According to r2SCAN meta-GGA, RhSn2 intermetallic (space group #140) has a ΔH_f of -0.35 eV/atom.

At the G0W0@r2SCAN level, Zr2GeTe (space group #160) shows a G0W0 electron lifetime at 2 eV of 7.4 fs, an electron IMFP at 2 eV (G0W0) of 2.2 nm, an electron IMFP at 5 eV (G0W0) of 0.7 nm, a hot-hole lifetime at 2 eV (G0W0) of 12.9 fs and an inelastic mean free path (IMFP) of 2 eV holes from G₀W₀ of 3.7 nm.

According to HSE06 hybrid DFT, the uranium vanadium oxide U2V2O11 (space group #14) has a theoretical minimum direct band gap of 4.27 eV.

At the r2SCAN meta-GGA level, delta-AlO(OH) (space group #31) shows a max. principal κ_L (300 K, BTE, r2SCAN) of 40.26 W m-1 K-1.